First-principles data

| crystal | symmetry | case | theory | remark | result | lab value |
|---|---|---|---|---|---|---|
| Ru3CuCo3 | R3m | - | MACE-MPA-0 (machine-learned potential) | - | G_Hill 108.1 GPa; aggregate Young's modulus Y (VRH) 280.1 GPa; elastic stiffness constant C11 417.7 GPa; elastic stiffness constant C12 171.1 GPa; elastic stiffness constant C13 129.7 GPa; elastic stiffness constant C33 369.4 GPa | - |
| HfMnPd6 | P4/mmm | - | PET-OMat-S (machine-learned potential) | - | G_Hill 66.58 GPa; aggregate Young's modulus Y (VRH) 173.9 GPa; elastic stiffness constant C11 207.6 GPa; elastic stiffness constant C12 124.0 GPa; elastic stiffness constant C13 121.9 GPa; elastic stiffness constant C33 197.7 GPa | - |
| BaLa2PdO5 | P4/mbm | - | SevenNet-0 (machine-learned potential) | - | G_Hill 43.00 GPa; aggregate Young's modulus Y (VRH) 114.0 GPa; elastic stiffness constant C11 160.2 GPa; elastic stiffness constant C12 83.94 GPa; elastic stiffness constant C13 73.02 GPa; elastic stiffness constant C33 200.2 GPa | - |
| Mg2Ga2S2Se3 | P-3m1 | - | SevenNet-l3i5+D3(BJ) (machine-learned potential) | - | G_Hill 21.68 GPa; aggregate Young's modulus Y (VRH) 55.60 GPa; elastic stiffness constant C11 87.58 GPa; elastic stiffness constant C12 37.05 GPa; elastic stiffness constant C13 18.36 GPa; elastic stiffness constant C33 67.77 GPa | - |
| SmAgGe | Cmc21 | - | PET-OMat-S (machine-learned potential) | - | G_Hill 41.57 GPa; aggregate Young's modulus Y (VRH) 105.0 GPa; highest phonon frequency at q = 0 for the cell used in the calculation 192.1 1/cm; Hill-averaged Poisson ratio 0.263; polycrystalline P-wave velocity 3.973 km s⁻¹; transverse wave speed cT in a polycrystalline solid 2.252 km s⁻¹ | - |
| Cd2Zn5S7 | R3m | - | PET-OMat-S (machine-learned potential) | - | G_Hill 27.28 GPa; aggregate Young's modulus Y (VRH) 71.41 GPa; elastic stiffness constant C11 97.23 GPa; elastic stiffness constant C12 45.33 GPa; elastic stiffness constant C13 38.28 GPa; elastic stiffness constant C33 123.2 GPa | - |
| SrNiGa6 | P4/mmm | - | MACE-MPA-0 (machine-learned potential) | - | G_Hill 32.66 GPa; aggregate Young's modulus Y (VRH) 83.06 GPa; elastic stiffness constant C11 103.4 GPa; elastic stiffness constant C12 28.39 GPa; elastic stiffness constant C13 41.88 GPa; elastic stiffness constant C33 118.1 GPa | - |
| PtTl2F6 | P-3m1 | - | DFT (r2SCAN) | - | G_Hill 12.17 GPa; aggregate Young's modulus Y (VRH) 32.73 GPa; elastic stiffness constant C11 56.64 GPa; elastic stiffness constant C12 31.71 GPa; elastic stiffness constant C13 25.73 GPa | - |
| MnCu4Zn5 | P4/mmm | - | PET-OMat-S (machine-learned potential) | - | G_Hill 44.09 GPa; aggregate Young's modulus Y (VRH) 116.4 GPa; elastic stiffness constant C11 158.0 GPa; elastic stiffness constant C12 65.34 GPa; elastic stiffness constant C13 98.64 GPa; elastic stiffness constant C33 127.7 GPa | - |
| HfPt2S6 | C2/m | - | MACE-MPA-0+D3(BJ) (machine-learned potential) | - | G_Hill 20.49 GPa; aggregate Young's modulus Y (VRH) 54.10 GPa; Hill-averaged Poisson ratio 0.321 | - |
| NiMo | Pm-3m | - | EAM (force field) | doubtful: the cell is unstable against strain in DFT | G_Hill 83.98 GPa; aggregate Young's modulus Y (VRH) 218.9 GPa; elastic stiffness constant C11 268.4 GPa; elastic stiffness constant C12 144.2 GPa; elastic stiffness constant C44 102.8 GPa; Hill-averaged Poisson ratio 0.303 | - |
| FeVO4 | Cmmm | - | PET-OMat-S (machine-learned potential) | - | G_Hill 88.19 GPa; aggregate Young's modulus Y (VRH) 226.0 GPa; Hill-averaged Poisson ratio 0.281; polycrystalline P-wave velocity 8.021 km s⁻¹; transverse wave speed cT in a polycrystalline solid 4.425 km s⁻¹; Debye temperature from elastic wave velocities 670.5 K | - |
| AuScO2 | R-3m | on the lattice of AgScO2 | SevenNet-l3i5 (machine-learned potential) | - | G_Hill 38.25 GPa; aggregate Young's modulus Y (VRH) 104.4 GPa; elastic stiffness constant C11 173.3 GPa; elastic stiffness constant C12 77.18 GPa; elastic stiffness constant C13 103.2 GPa; elastic stiffness constant C33 302.6 GPa | - |
| TiSTe | I212121 | - | MACE-MPA-0 (machine-learned potential) | - | G_Hill 8.05 GPa; aggregate Young's modulus Y (VRH) 20.21 GPa; Hill-averaged Poisson ratio 0.256; polycrystalline P-wave velocity 2.625 km s⁻¹; transverse wave speed cT in a polycrystalline solid 1.502 km s⁻¹; Debye temperature from elastic wave velocities 156.2 K | - |
| ZrTiCo2 | P4/mmm | P4/mmm-ordered, unlike-pair fraction 67% | EAM (force field) | - | G_Hill 38.45 GPa; aggregate Young's modulus Y (VRH) 105.3 GPa; highest phonon frequency at q = 0 for the cell used in the calculation 292.4 1/cm; energy relative to the Fm-3m ordering 6.385 meV per atom; Hill-averaged Poisson ratio 0.369; polycrystalline P-wave velocity 5.106 km s⁻¹ | - |
| LaCuAg3Si2 | Amm2 | - | PET-OMat-S (machine-learned potential) | - | G_Hill 41.28 GPa; aggregate Young's modulus Y (VRH) 107.6 GPa; Hill-averaged Poisson ratio 0.303; polycrystalline P-wave velocity 4.420 km s⁻¹; transverse wave speed cT in a polycrystalline solid 2.350 km s⁻¹; Debye temperature from elastic wave velocities 295.7 K | - |
| TiCuB | R3m | - | PET-OMat-S (machine-learned potential) | - | G_Hill 81.36 GPa; aggregate Young's modulus Y (VRH) 206.3 GPa; relative energy E_rel (reference: P-3m1 structure) 2.58 meV per atom; Hill-averaged Poisson ratio 0.268; polycrystalline P-wave velocity 6.673 km s⁻¹; transverse wave speed cT in a polycrystalline solid 3.756 km s⁻¹ | - |
| CeRuCo | Imma | - | PET-OMat-S (machine-learned potential) | - | G_Hill 11.88 GPa; aggregate Young's modulus Y (VRH) 34.59 GPa; Hill-averaged Poisson ratio 0.455; polycrystalline P-wave velocity 3.778 km s⁻¹; transverse wave speed cT in a polycrystalline solid 1.083 km s⁻¹; Debye temperature from elastic wave velocities 144.7 K | - |
| TiRuNiSi3 | R3m | - | PET-OMat-S (machine-learned potential) | - | G_Hill 44.89 GPa; aggregate Young's modulus Y (VRH) 123.1 GPa; elastic stiffness constant C11 195.8 GPa; elastic stiffness constant C12 136.1 GPa; elastic stiffness constant C13 130.7 GPa; elastic stiffness constant C33 261.3 GPa | - |
| MgHf2B6 | P6/mmm | - | PET-MAD-S 1.6 (machine-learned potential) | - | G_Hill 155.5 GPa; aggregate Young's modulus Y (VRH) 357.0 GPa; elastic stiffness constant C11 396.5 GPa; elastic stiffness constant C12 80.22 GPa; elastic stiffness constant C13 61.01 GPa; elastic stiffness constant C33 331.4 GPa | - |
| Cu4Ga3Sn3 | P3m1 | - | MACE-MPA-0 (machine-learned potential) | - | G_Hill 21.10 GPa; aggregate Young's modulus Y (VRH) 57.07 GPa; elastic stiffness constant C11 87.99 GPa; elastic stiffness constant C12 54.91 GPa; elastic stiffness constant C13 48.62 GPa; elastic stiffness constant C33 100.3 GPa | - |
| NiPbBr6 | R-3 | - | DFT (PBEsol) | - | G_Hill 10.53 GPa; aggregate Young's modulus Y (VRH) 28.27 GPa; elastic stiffness constant C11 42.79 GPa; elastic stiffness constant C12 21.06 GPa; elastic stiffness constant C13 23.71 GPa; elastic stiffness constant C33 48.05 GPa | - |
| Ta2WGe2 | P4/mbm | - | PET-OMat-S (machine-learned potential) | - | G_Hill 78.89 GPa; aggregate Young's modulus Y (VRH) 208.2 GPa; elastic stiffness constant C11 283.9 GPa; elastic stiffness constant C12 161.3 GPa; elastic stiffness constant C13 152.3 GPa; elastic stiffness constant C33 239.8 GPa | - |
| Cu2CdPbS3Te | Cm | - | PET-OMat-S (machine-learned potential) | - | G_Hill 17.51 GPa; aggregate Young's modulus Y (VRH) 47.31 GPa; Hill-averaged Poisson ratio 0.351; polycrystalline P-wave velocity 3.677 km s⁻¹; transverse wave speed cT in a polycrystalline solid 1.762 km s⁻¹; Debye temperature from elastic wave velocities 202.6 K | - |
| MnZnF4 | P-1 | - | PET-OMat-S (machine-learned potential) | not the ground state | G_Hill 28.03 GPa; aggregate Young's modulus Y (VRH) 75.52 GPa; Hill-averaged Poisson ratio 0.347; polycrystalline P-wave velocity 5.303 km s⁻¹; transverse wave speed cT in a polycrystalline solid 2.566 km s⁻¹; Debye temperature from elastic wave velocities 367.4 K | - |
| SrMoO4 | I41/amd | - | DFT (PBEsol) | - | G_Hill 21.98 GPa; aggregate Young's modulus Y (VRH) 59.37 GPa; elastic stiffness constant C11 125.2 GPa; elastic stiffness constant C12 23.79 GPa; elastic stiffness constant C13 37.93 GPa | SrMoO4 (I41/a): shear modulus = 33 GPa, Young's modulus = 87 GPa |
| Ir7Hg | Fm-3m | using the Ir7In cell parameters | DFT (PBEsol) | - | G_Hill 168.6 GPa; aggregate Young's modulus Y (VRH) 435.8 GPa; elastic stiffness constant C11 514.4 GPa; elastic stiffness constant C12 267.7 GPa; elastic stiffness constant C44 207.8 GPa; Hill-averaged Poisson ratio 0.292 | - |
| Ge6SnSSe6 | R3m | - | DFT (PBEsol) | doubtful: it relaxed to a cell whose proportions differ from the given one's by over 8% | G_Hill 29.57 GPa; aggregate Young's modulus Y (VRH) 73.74 GPa; elastic stiffness constant C11 112.9 GPa; elastic stiffness constant C12 24.51 GPa; elastic stiffness constant C13 31.50 GPa; elastic stiffness constant C33 56.22 GPa | - |
| CoNi3Fe4 | R3m | - | EAM (force field) | - | G_Hill 48.79 GPa; aggregate Young's modulus Y (VRH) 131.6 GPa; elastic stiffness constant C11 258.8 GPa; elastic stiffness constant C12 104.6 GPa; elastic stiffness constant C13 72.34 GPa; elastic stiffness constant C33 284.0 GPa | - |
| Sn2Cd2SeTe3 | R-3m | - | PET-OMAD-S (machine-learned potential) | - | G_Hill 18.98 GPa; aggregate Young's modulus Y (VRH) 50.61 GPa; elastic stiffness constant C11 73.71 GPa; elastic stiffness constant C12 33.94 GPa; elastic stiffness constant C13 42.64 GPa; elastic stiffness constant C33 68.52 GPa | - |
| AgAlGeO4 | I-4 | I-4-ordered, unlike-pair fraction 33% | MACE-MPA-0 (machine-learned potential) | - | G_Hill 21.60 GPa; aggregate Young's modulus Y (VRH) 57.22 GPa; elastic stiffness constant C11 87.84 GPa; elastic stiffness constant C12 31.52 GPa; elastic stiffness constant C13 44.53 GPa; elastic stiffness constant C33 72.28 GPa | - |
| Al6Sn5 | R-3c | - | DFT (PBEsol) | - | G_Hill 30.88 GPa; aggregate Young's modulus Y (VRH) 78.14 GPa; elastic stiffness constant C11 93.23 GPa; elastic stiffness constant C12 31.58 GPa; elastic stiffness constant C13 33.01 GPa | - |